Within r²SCAN, a dilute As impurity in cobalt nickel germanide (Co2NiGe7) (I4/mmm, No. 139) is found to have an As solution energy E_sol of 0.06 eV, a solution enthalpy ΔH_sol of As at the solid solubility limit of 0.37 eV, a ΔV per As atom of 1.8 Å3 and a change in heat of solution ΔH_sol on going from the elemental reference to saturation of 0.31 eV.
Ge2Li8Se7Te (P21/m, No. 11) was studied in r2SCAN+rVV10, where its mean atomic volume equals 22.1 Å³ per atom.